Computed values

Compound & Symmetry & Case & Theory & Remark & Result \\
\hline
PbReS$_2$Se$_2$ & P3m1 & - & MS2 & - & density of states within about 0.2 eV of the Fermi energy 0.742 states/eV per atom \\
zincblende tantalum carbide & - & [001], [110] shear strain component = +4.5% & GGA-PBEsol & - & density of states within about 0.2 eV of the Fermi energy 0.365 states/eV per atom; average band velocity magnitude at E$_F$ 6.857 10⁵ m/s; energy relative to the unstrained structure 7.726 meV/atom; shear stress 3.966 GPa \\
YInN2 & P4/mmm & - & LDA & doubtful & density of states within about 0.2 eV of the Fermi energy 0.033 states/eV per atom \\
ordered NiGe$_{0.5}$Si$_{0.5}$ & Pmm2 & - & GGA-PBE & - & density of states within about 0.2 eV of the Fermi energy 0.310 states/eV per atom; average band velocity magnitude at E$_F$ 5.847 10⁵ m/s \\